Computed values

1. AlB2-type niobium diboride (P6/mmm, #191): DFT (r2SCAN) elongation of the equilibrium crystal shape 1, flatness of the crystal's equilibrium form 1.04, area-weighted mean surface energy from the Wulff construction 1.81 J/m2, formation energy of a 5 nm nanoparticle -0.612 eV/atom, particle sphericity from the Wulff construction 0.88, area fraction of {0001} facets in the Wulff shape 0.0 %
2. Sc5Ga2Sb (I4/mcm): DFT (r2SCAN) elongation of the equilibrium crystal shape 1, flatness of the crystal's equilibrium form 1.229, area-weighted mean surface energy from the Wulff construction 1.24 J/m2, formation energy of a 5 nm nanoparticle -0.525 eV/atom, particle sphericity from the Wulff construction 0.97
3. Ruddlesden-Popper Sr3Mo2O7 (I4/mmm): DFT (r2SCAN) elongation of the equilibrium crystal shape 1, flatness of the crystal's equilibrium form 1.297, surface area fraction of the dominant form on the equilibrium crystal shape 38 %, area-weighted mean surface energy from the Wulff construction 1.10 J/m2, formation energy of a 5 nm nanoparticle -2.576 eV/atom, particle sphericity from the Wulff construction 0.89
4. rock-salt zirconium monocarbide: DFT (r2SCAN) elongation of the equilibrium crystal shape 1, flatness of the crystal's equilibrium form 1, surface area fraction of the dominant form on the equilibrium crystal shape 100 %, area-weighted mean surface energy from the Wulff construction 1.713 J/m2, formation energy of a 5 nm nanoparticle -0.794 eV/atom, particle sphericity from the Wulff construction 0.81; vs lab value: mean surface energy 0.9 J/m²
5. Ta3In (P4/mmm): DFT (r2SCAN) elongation of the equilibrium crystal shape 1, flatness of the crystal's equilibrium form 1.161, surface area fraction of the dominant form on the equilibrium crystal shape 27 %, area-weighted mean surface energy from the Wulff construction 2.13 J/m2, formation energy of a 5 nm nanoparticle 0.315 eV/atom, particle sphericity from the Wulff construction 0.94
6. Sc5O (C2/c): DFT (r2SCAN) elongation of the equilibrium crystal shape 1.03, flatness of the crystal's equilibrium form 1.036, surface area fraction of the dominant form on the equilibrium crystal shape 17 %, area-weighted mean surface energy from the Wulff construction 1.25 J/m2, formation energy of a 5 nm nanoparticle -0.781 eV/atom, particle sphericity from the Wulff construction 0.96
7. AsS₃Sc₄ (I4/mmm, #139): r2SCAN+rVV10 elongation of the equilibrium crystal shape 1, flatness of the crystal's equilibrium form 1.01, area-weighted mean surface energy from the Wulff construction 0.81 J/m2, formation energy of a 5 nm nanoparticle -1.889 eV/atom, particle sphericity from the Wulff construction 0.81, area fraction of {001} facets in the Wulff shape 33.6 %
8. LiNpO₄ (P2₁/c, #14): DFT (r2SCAN) elongation of the equilibrium crystal shape 1.28, flatness of the crystal's equilibrium form 1.24, surface area fraction of the dominant form on the equilibrium crystal shape 44 %, area-weighted mean surface energy from the Wulff construction 0.506 J/m2, formation energy of a 5 nm nanoparticle -2.528 eV/atom, particle sphericity from the Wulff construction 0.88
9. NbReTa₂ (Fm3̄m, #225): DFT (r2SCAN) elongation of the equilibrium crystal shape 1, flatness of the crystal's equilibrium form 1, area-weighted mean surface energy from the Wulff construction 2.899 J/m2, formation energy of a 5 nm nanoparticle 0.105 eV/atom, particle sphericity from the Wulff construction 0.95
10. Hf2Te (C2/m): r2SCAN+rVV10 elongation of the equilibrium crystal shape 1.42, flatness of the crystal's equilibrium form 1.295, surface area fraction of the dominant form on the equilibrium crystal shape 37 %, area-weighted mean surface energy from the Wulff construction 1.15 J/m2, formation energy of a 5 nm nanoparticle -0.347 eV/atom, particle sphericity from the Wulff construction 0.87
11. NSiZr₃ (Cmcm, #63): DFT (r2SCAN) elongation of the equilibrium crystal shape 1.15, flatness of the crystal's equilibrium form 1, surface area fraction of the dominant form on the equilibrium crystal shape 48 %, area-weighted mean surface energy from the Wulff construction 1.96 J/m2, formation energy of a 5 nm nanoparticle -1.035 eV/atom, particle sphericity from the Wulff construction 0.92
12. S₂SbY₄ (Cmcm, #63): DFT (r2SCAN) elongation of the equilibrium crystal shape 1.04, flatness of the crystal's equilibrium form 1.058, surface area fraction of the dominant form on the equilibrium crystal shape 52 %, area-weighted mean surface energy from the Wulff construction 0.88 J/m2, formation energy of a 5 nm nanoparticle -1.527 eV/atom, particle sphericity from the Wulff construction 0.89
13. CuNi₃ (I4/mmm, #139): DFT (r2SCAN) elongation of the equilibrium crystal shape 1.001, flatness of the crystal's equilibrium form 1, area-weighted mean surface energy from the Wulff construction 2.11 J/m2, formation energy of a 5 nm nanoparticle 0.224 eV/atom, particle sphericity from the Wulff construction 0.92
14. ZnSiSb2 (I-42d): r2SCAN+rVV10 (remark: with most of the surface rearranged) elongation of the equilibrium crystal shape 1.01, flatness of the crystal's equilibrium form 1, surface area fraction of the dominant form on the equilibrium crystal shape 48 %, area-weighted mean surface energy from the Wulff construction 0.734 J/m2, formation energy of a 5 nm nanoparticle 0.155 eV/atom, particle sphericity from the Wulff construction 0.95
15. MoU₂ (Fmmm, #69): DFT (r2SCAN) elongation of the equilibrium crystal shape 1.02, flatness of the crystal's equilibrium form 1.08, surface area fraction of the dominant form on the equilibrium crystal shape 39 %, area-weighted mean surface energy from the Wulff construction 1.82 J/m2, formation energy of a 5 nm nanoparticle 0.357 eV/atom, particle sphericity from the Wulff construction 0.95
16. Sc9Mg3O2 (P-3m1): DFT (r2SCAN) elongation of the equilibrium crystal shape 1, flatness of the crystal's equilibrium form 1.05, surface area fraction of the dominant form on the equilibrium crystal shape 37 %, area-weighted mean surface energy from the Wulff construction 1.171 J/m2, formation energy of a 5 nm nanoparticle -0.729 eV/atom, particle sphericity from the Wulff construction 0.93
17. S₈Ti₄Tl (R3̄m, #166): DFT (r2SCAN) elongation of the equilibrium crystal shape 1, flatness of the crystal's equilibrium form 3.96, surface area fraction of the dominant form on the equilibrium crystal shape 55 %, area-weighted mean surface energy from the Wulff construction 0.199 J/m2, formation energy of a 5 nm nanoparticle -1.391 eV/atom
18. B2 RuSc: DFT (r2SCAN) (remark: with most of the surface rearranged) elongation of the equilibrium crystal shape 1, flatness of the crystal's equilibrium form 1, area-weighted mean surface energy from the Wulff construction 1.997 J/m2, formation energy of a 5 nm nanoparticle -0.307 eV/atom, particle sphericity from the Wulff construction 0.97
19. MgN₆Sc₅ (C2/m, #12): DFT (r2SCAN) elongation of the equilibrium crystal shape 1, flatness of the crystal's equilibrium form 1.001, surface area fraction of the dominant form on the equilibrium crystal shape 67 %, area-weighted mean surface energy from the Wulff construction 1.31 J/m2, formation energy of a 5 nm nanoparticle -1.725 eV/atom, particle sphericity from the Wulff construction 0.81
20. Ni₂ThZn₃ (P6/mmm, #191): DFT (r2SCAN) elongation of the equilibrium crystal shape 1.14, flatness of the crystal's equilibrium form 1, surface area fraction of the dominant form on the equilibrium crystal shape 33 %, area-weighted mean surface energy from the Wulff construction 1.486 J/m2, formation energy of a 5 nm nanoparticle -0.213 eV/atom, particle sphericity from the Wulff construction 0.97
21. Hf₃O₄Zr₉ (R32, #155): r2SCAN+rVV10 elongation of the equilibrium crystal shape 1.05, flatness of the crystal's equilibrium form 1, area-weighted mean surface energy from the Wulff construction 2.13 J/m2, formation energy of a 5 nm nanoparticle -1.246 eV/atom, particle sphericity from the Wulff construction 0.96
22. Ga₄Li₅ (P3̄m1, #164): r2SCAN+rVV10 elongation of the equilibrium crystal shape 1, flatness of the crystal's equilibrium form 1.28, surface area fraction of the dominant form on the equilibrium crystal shape 23 %, area-weighted mean surface energy from the Wulff construction 0.88 J/m2, formation energy of a 5 nm nanoparticle -0.260 eV/atom, particle sphericity from the Wulff construction 0.94
23. HfScSi₂ (Amm2, #38): DFT (r2SCAN) elongation of the equilibrium crystal shape 1.09, flatness of the crystal's equilibrium form 1.09, surface area fraction of the dominant form on the equilibrium crystal shape 65.6 %, area-weighted mean surface energy from the Wulff construction 1.58 J/m2, formation energy of a 5 nm nanoparticle -0.618 eV/atom, particle sphericity from the Wulff construction 0.90
24. Hf₃N₄Y (P6₃/mmc, #194): DFT (r2SCAN) elongation of the equilibrium crystal shape 1.16, flatness of the crystal's equilibrium form 1, surface area fraction of the dominant form on the equilibrium crystal shape 37 %, area-weighted mean surface energy from the Wulff construction 1.955 J/m2, formation energy of a 5 nm nanoparticle -1.720 eV/atom, particle sphericity from the Wulff construction 0.94